Relaxed structures from a DFT study of cyclo[CCH2CHCHCHCH2CH2CH] adsorbed on Al/Cu-terminated θ-CuAl2(101)

They can include metastable forms and reference structures, such as a clean host or a free molecule. Learned potentials proposed many of the starting structures, and made any amorphous part.

A slab (Al48C8Cu24H10), relaxed in rev-vdW-DF2 with the first 30 atoms held:
90
Lattice="12.0884 0 0 -3.0221 11.6434 0 0 0 22.5" pbc="T T F"
Al 3.979 2.763 6
Al 10.023 2.763 6
Al 0.957 6.644 6
Al 7.001 6.644 6
Al -2.065 10.525 6
Al 3.979 10.525 6
Cu 0 1.254 6.348
Cu 6.044 1.254 6.348
Cu 3.022 5.135 6.348
Cu 9.066 5.135 6.348
Cu 0 9.016 6.348
Cu 6.044 9.016 6.348
Al 0.957 3.626 6.696
Al 7.001 3.626 6.696
Al 3.979 7.507 6.696
Al 10.023 7.507 6.696
Al 0.957 11.388 6.696
Al 7.001 11.388 6.696
Al 2.065 1.235 7.896
Al 8.11 1.235 7.896
Al -0.957 5.116 7.896
Al 5.088 5.116 7.896
Al 2.065 8.997 7.896
Al 8.11 8.997 7.896
Cu 3.022 3.607 8.244
Cu 9.066 3.607 8.244
Cu 0 7.488 8.244
Cu 6.044 7.488 8.244
Cu 3.022 11.369 8.244
Cu 9.066 11.369 8.244
Al 5.055 2.075 8.589
Al 11.113 2.075 8.584
Al 2.029 5.951 8.595
Al 8.116 5.972 8.599
Al -0.999 9.837 8.593
Al 5.087 9.845 8.608
Al 0.985 3.538 9.716
Al 7.004 3.563 9.75
Al 3.975 7.437 9.75
Al 0.958 11.326 9.732
Al 7.01 11.367 9.743
Al 10.025 7.496 9.797
Cu 3.002 2.026 10.144
Cu 9.039 2.037 10.131
Cu 6.005 5.918 10.136
Cu 3.005 9.793 10.121
Cu -0.029 5.922 10.175
Cu 9.02 9.828 10.184
Al 0.961 0.463 10.533
Al 6.983 0.507 10.488
Al 10.072 4.306 10.499
Al 3.975 4.354 10.503
Al 0.954 8.252 10.526
Al 6.96 8.286 10.458
Al 8.066 5.822 11.524
Al 2.02 5.86 11.624
Al 11.056 1.918 11.688
Al 5.026 1.996 11.661
Al -0.967 9.732 11.653
Al 4.987 9.784 11.687
Cu 3.059 0.404 12.024
Cu 9.009 0.457 12.024
Cu 0.056 4.21 11.951
Cu 6.051 4.308 12.026
Cu 8.985 8.146 12.016
Cu 3.031 8.179 12.03
Al 7.684 2.529 12.345
Al -1.36 6.386 12.271
Al 4.643 6.362 12.336
Al 1.759 10.345 12.293
Al 7.61 10.362 12.316
Al 1.66 2.445 12.357
H 7.107 7.701 13.747
C 8.5 9.326 13.78
C 8.045 8.085 14.17
H -2.322 11.015 14.221
C -1.175 6.712 14.306
H 0.5 8.034 14.437
H 9.161 5.424 14.506
H -0.379 5.987 14.544
C -0.599 8.061 14.457
C -1.072 9.344 14.507
C -2.447 9.97 14.559
H -0.283 10.095 14.63
C 9.642 6.256 15.053
C 8.587 7.329 15.353
H 9.318 10.059 15.618
H 7.743 6.83 15.859
H 9.954 5.832 16.023
H 9.017 8.044 16.073

A slab (Al48C8Cu24H10), relaxed in rev-vdW-DF2 with the first 30 atoms held:
90
Lattice="12.0884 0 0 -3.0221 11.6434 0 0 0 22.5" pbc="T T F"
Al 3.979 2.763 6
Al 10.023 2.763 6
Al 0.957 6.644 6
Al 7.001 6.644 6
Al -2.065 10.525 6
Al 3.979 10.525 6
Cu 0 1.254 6.348
Cu 6.044 1.254 6.348
Cu 3.022 5.135 6.348
Cu 9.066 5.135 6.348
Cu 0 9.016 6.348
Cu 6.044 9.016 6.348
Al 0.957 3.626 6.696
Al 7.001 3.626 6.696
Al 3.979 7.507 6.696
Al 10.023 7.507 6.696
Al 0.957 11.388 6.696
Al 7.001 11.388 6.696
Al 2.065 1.235 7.896
Al 8.11 1.235 7.896
Al -0.957 5.116 7.896
Al 5.088 5.116 7.896
Al 2.065 8.997 7.896
Al 8.11 8.997 7.896
Cu 3.022 3.607 8.244
Cu 9.066 3.607 8.244
Cu 0 7.488 8.244
Cu 6.044 7.488 8.244
Cu 3.022 11.369 8.244
Cu 9.066 11.369 8.244
Al 5.041 2.069 8.597
Al 11.142 2.097 8.591
Al 2.017 5.953 8.592
Al 8.111 5.966 8.606
Al -0.973 9.836 8.583
Al 5.053 9.836 8.586
Al 6.99 3.557 9.741
Al 3.973 7.447 9.717
Al 0.982 11.305 9.724
Al 7.002 11.325 9.741
Al 0.974 3.616 9.818
Al 10.038 7.484 9.754
Cu 9.022 2.042 10.136
Cu 6.025 5.912 10.11
Cu 3.002 9.792 10.142
Cu 9.041 9.795 10.132
Cu 2.985 2.051 10.196
Cu -0.043 5.948 10.203
Al 9.967 4.424 10.439
Al 1.027 0.404 10.491
Al 6.989 0.478 10.502
Al 3.944 4.401 10.54
Al 0.967 8.221 10.538
Al 6.988 8.27 10.485
Al 11.091 1.913 11.482
Al 5.035 1.989 11.625
Al 2.038 5.861 11.73
Al 8.004 5.909 11.688
Al -1.026 9.672 11.693
Al 5.029 9.76 11.656
Cu 3.077 0.331 11.965
Cu 9.069 0.428 12.019
Cu -0.108 4.243 11.99
Cu 6.047 4.307 12.019
Cu 3.065 8.175 12.019
Cu 9.015 8.219 12.032
Al 1.598 2.433 12.319
Al 7.651 2.48 12.33
Al 4.833 6.524 12.261
Al 7.688 10.298 12.342
Al -1.463 6.469 12.36
Al 1.659 10.208 12.358
H 10.003 3.81 13.503
C -0.638 5.333 13.803
C 10.976 4.042 13.964
H 3.569 4.371 14
C 2.492 4.343 14.223
C 1.917 2.996 14.309
C 1.901 5.568 14.365
H 2.584 6.423 14.39
H 11.077 1.994 14.453
H 2.738 2.299 14.552
C 0.464 5.902 14.698
H 0.383 7.002 14.685
C -0.685 2.947 14.911
C 0.785 2.813 15.342
H 0.241 5.606 15.74
H 0.888 1.803 15.771
H 10.785 3.037 15.826
H 0.99 3.507 16.174

A slab (Al48C8Cu24H10), relaxed in rev-vdW-DF2 with the first 30 atoms held:
90
Lattice="12.0884 0 0 -3.0221 11.6434 0 0 0 22.5" pbc="T T F"
Al 3.979 2.763 6
Al 10.023 2.763 6
Al 0.957 6.644 6
Al 7.001 6.644 6
Al -2.065 10.525 6
Al 3.979 10.525 6
Cu 0 1.254 6.348
Cu 6.044 1.254 6.348
Cu 3.022 5.135 6.348
Cu 9.066 5.135 6.348
Cu 0 9.016 6.348
Cu 6.044 9.016 6.348
Al 0.957 3.626 6.696
Al 7.001 3.626 6.696
Al 3.979 7.507 6.696
Al 10.023 7.507 6.696
Al 0.957 11.388 6.696
Al 7.001 11.388 6.696
Al 2.065 1.235 7.896
Al 8.11 1.235 7.896
Al -0.957 5.116 7.896
Al 5.088 5.116 7.896
Al 2.065 8.997 7.896
Al 8.11 8.997 7.896
Cu 3.022 3.607 8.244
Cu 9.066 3.607 8.244
Cu 0 7.488 8.244
Cu 6.044 7.488 8.244
Cu 3.022 11.369 8.244
Cu 9.066 11.369 8.244
Al 5.039 2.072 8.592
Al 11.132 2.085 8.605
Al 2.049 5.955 8.583
Al 8.075 5.954 8.586
Al 5.04 9.831 8.598
Al -0.946 9.86 8.591
Al 6.995 3.565 9.718
Al 4.004 7.423 9.724
Al 10.023 7.443 9.741
Al 6.99 11.319 9.741
Al 0.971 3.603 9.753
Al 0.974 11.377 9.818
Cu 9.047 2.031 10.111
Cu -0.026 5.913 10.132
Cu 6.024 5.91 10.142
Cu 9.02 9.805 10.136
Cu 2.979 2.067 10.201
Cu 2.984 9.814 10.198
Al 0.9 0.544 10.438
Al 6.967 0.519 10.54
Al 3.989 4.339 10.539
Al 10.01 4.389 10.486
Al 1.027 8.165 10.49
Al 6.988 8.24 10.502
Al -1.001 9.675 11.481
Al 5.035 9.751 11.626
Al 5.061 1.978 11.729
Al 11.028 2.029 11.688
Al 1.996 5.79 11.694
Al 8.05 5.878 11.656
Cu 2.913 0.363 11.988
Cu 9.07 0.426 12.02
Cu -0.052 4.338 12.031
Cu 6.085 4.292 12.02
Cu 3.077 8.093 11.965
Cu 9.067 8.189 12.019
Al 7.853 2.641 12.263
Al -1.379 6.417 12.342
Al 1.586 10.186 12.321
Al 7.65 10.242 12.33
Al 1.566 2.597 12.359
Al 4.682 6.327 12.358
H -2.097 11.592 13.493
C 2.387 1.457 13.8
C 1.899 0.17 13.959
H 6.583 0.448 14.01
C 5.506 0.432 14.231
C 1.894 10.735 14.316
C 4.928 1.663 14.369
H 5.62 2.511 14.396
H -1.047 9.765 14.447
H 2.705 10.029 14.562
C 3.494 2.013 14.699
H 3.425 3.114 14.687
C -0.712 10.714 14.907
C 0.755 10.563 15.343
H 3.264 1.719 15.74
H 0.845 9.551 15.77
H -1.333 10.811 15.819
H 0.964 11.253 16.177

A slab (Al48C8Cu24H10), relaxed in rev-vdW-DF2 with the first 30 atoms held:
90
Lattice="12.0884 0 0 -3.0221 11.6434 0 0 0 22.5" pbc="T T F"
Al 3.979 2.763 6
Al 10.023 2.763 6
Al 0.957 6.644 6
Al 7.001 6.644 6
Al -2.065 10.525 6
Al 3.979 10.525 6
Cu 0 1.254 6.348
Cu 6.044 1.254 6.348
Cu 3.022 5.135 6.348
Cu 9.066 5.135 6.348
Cu 0 9.016 6.348
Cu 6.044 9.016 6.348
Al 0.957 3.626 6.696
Al 7.001 3.626 6.696
Al 3.979 7.507 6.696
Al 10.023 7.507 6.696
Al 0.957 11.388 6.696
Al 7.001 11.388 6.696
Al 2.065 1.235 7.896
Al 8.11 1.235 7.896
Al -0.957 5.116 7.896
Al 5.088 5.116 7.896
Al 2.065 8.997 7.896
Al 8.11 8.997 7.896
Cu 3.022 3.607 8.244
Cu 9.066 3.607 8.244
Cu 0 7.488 8.244
Cu 6.044 7.488 8.244
Cu 3.022 11.369 8.244
Cu 9.066 11.369 8.244
Al 5.087 2.083 8.605
Al 11.095 2.091 8.55
Al 2.039 5.966 8.581
Al 8.079 5.96 8.576
Al -0.993 9.829 8.597
Al 5.09 9.847 8.614
Al 0.968 3.569 9.736
Al 7.009 3.606 9.747
Al 10.046 7.411 9.707
Al 3.988 7.437 9.757
Al 0.968 11.309 9.754
Al 7.018 11.366 9.758
Cu 3.002 2.028 10.136
Cu -0.015 5.91 10.14
Cu 6.016 5.915 10.139
Cu 9.007 2.088 10.16
Cu 3.012 9.789 10.157
Cu 9.027 9.781 10.17
Al 0.997 0.44 10.501
Al 7.014 0.472 10.462
Al 3.984 4.364 10.494
Al 10.011 4.387 10.507
Al 0.954 8.229 10.496
Al 6.953 8.22 10.535
Al 11.164 2.03 11.43
Al 4.995 1.975 11.649
Al 2.01 5.853 11.647
Al -1.019 9.716 11.64
Al 8.028 5.816 11.68
Al 4.986 9.756 11.75
Cu 9.114 8.081 11.935
Cu 3.032 0.395 12.031
Cu 9.143 0.45 11.957
Cu 0.033 4.29 12.023
Cu 6.025 4.297 12.031
Cu 3.012 8.154 12.028
Al 7.558 2.445 12.339
Al 1.675 2.501 12.326
Al 4.661 6.374 12.341
Al 1.603 10.211 12.331
Al 7.665 10.195 12.274
Al -1.367 6.326 12.358
C 8.342 1.237 13.78
H 10.17 2.347 13.789
H 6.472 0.23 14.122
C 9.607 1.513 14.233
C 7.521 10.128 14.343
H 12.036 0.085 14.43
C 7.5 0.213 14.529
C 6.109 9.751 14.545
C 4.903 10.403 14.547
H 5.984 8.66 14.605
H 8.139 9.245 14.571
H 4.047 9.734 14.701
C 8.177 11.339 15.039
C 10.265 0.858 15.407
H 7.384 0.556 15.58
H 10.865 1.613 15.942
H 8.634 10.983 15.979
H 9.501 0.486 16.109

A slab (Al48C8Cu24H10), relaxed in rev-vdW-DF2 with the first 30 atoms held:
90
Lattice="12.0884 0 0 -3.0221 11.6434 0 0 0 22.5" pbc="T T F"
Al 3.979 2.763 6
Al 10.023 2.763 6
Al 0.957 6.644 6
Al 7.001 6.644 6
Al -2.065 10.525 6
Al 3.979 10.525 6
Cu 0 1.254 6.348
Cu 6.044 1.254 6.348
Cu 3.022 5.135 6.348
Cu 9.066 5.135 6.348
Cu 0 9.016 6.348
Cu 6.044 9.016 6.348
Al 0.957 3.626 6.696
Al 7.001 3.626 6.696
Al 3.979 7.507 6.696
Al 10.023 7.507 6.696
Al 0.957 11.388 6.696
Al 7.001 11.388 6.696
Al 2.065 1.235 7.896
Al 8.11 1.235 7.896
Al -0.957 5.116 7.896
Al 5.088 5.116 7.896
Al 2.065 8.997 7.896
Al 8.11 8.997 7.896
Cu 3.022 3.607 8.244
Cu 9.066 3.607 8.244
Cu 0 7.488 8.244
Cu 6.044 7.488 8.244
Cu 3.022 11.369 8.244
Cu 9.066 11.369 8.244
Al 2.046 5.98 8.536
Al 5.079 2.067 8.581
Al 11.101 2.077 8.569
Al 8.065 5.959 8.597
Al -0.961 9.839 8.616
Al 5.041 9.831 8.592
Al 0.946 3.553 9.725
Al 7.02 3.56 9.737
Al 10.006 7.445 9.75
Al 0.979 11.346 9.739
Al 7.001 11.327 9.718
Al 3.99 7.454 9.759
Cu 2.993 2.027 10.114
Cu 9.055 2.05 10.115
Cu -0.074 5.917 10.117
Cu 9.043 9.793 10.127
Cu 6.023 5.946 10.185
Cu 3.03 9.803 10.26
Al 4.089 4.234 10.447
Al 0.943 0.507 10.475
Al 7.042 0.465 10.524
Al 9.993 4.382 10.505
Al 0.93 8.252 10.511
Al 6.904 8.315 10.596
Al 2.008 5.726 11.369
Al 11.096 2.028 11.631
Al 5.038 1.924 11.655
Al 8.047 5.891 11.661
Al -1.012 9.793 11.677
Al 5.029 9.867 11.859
Cu 2.981 0.447 11.985
Cu 9.163 0.483 11.99
Cu 6.113 4.221 12.001
Cu -0.003 4.307 12.012
Cu 2.954 8.067 11.995
Cu 9.071 8.201 12.026
Al 4.587 6.129 12.246
Al 1.657 2.53 12.33
Al 7.745 2.487 12.339
Al -1.395 6.384 12.337
Al 1.704 10.419 12.321
Al 7.835 10.403 12.279
C 3.963 7.299 13.756
H 1.961 6.528 13.868
H 6 7.926 14.113
C 4.81 9.67 14.225
H 4.007 11.566 14.219
C 2.686 7.254 14.262
H 5.754 10.221 14.329
C 3.704 10.513 14.332
C 2.27 10.379 14.369
C 4.982 8.186 14.454
H 0.546 9.052 14.572
H 1.829 11.366 14.584
C 1.469 9.308 15.126
C 2.216 8.015 15.465
H 4.975 7.962 15.54
H 1.531 7.371 16.04
H 3.066 8.259 16.122
H 1.126 9.758 16.075
